Computed values

## one Ca atom on a free-standing 1H-MoTe2 sheet with an isolated Mo vacancy, adsorption minimum, periodically repeated 62-atom sheet
HSE06+rVV10 on r2SCAN+rVV10 geometries results
HOMO level, with the atom-side vacuum level as zero: -4.22 eV
E_LUMO vs. vacuum level on the side with the atom: -3.59 eV

## one Cr atom on unsupported 1H-MoS2 monolayer at 4% biaxial tensile strain with a closest pair of S vacancies split between the two faces, adsorption minimum, periodically repeated 79-atom sheet
HSE06+rVV10 on r2SCAN+rVV10 geometries results
HOMO level, with the atom-side vacuum level as zero: -5.89 eV
E_LUMO vs. vacuum level on the side with the atom: -4.78 eV

## one cadmium atom on an unsupported 1T-phase HfS2 monolayer with one sulfur vacancy on the upper side, relaxed adsorption geometry, approach from above, periodic sheet of 47 atoms
HSE06+rVV10 on r2SCAN+rVV10 geometries results
HOMO level, with the atom-side vacuum level as zero: -4.82 eV
E_LUMO vs. vacuum level on the side with the atom: -4.54 eV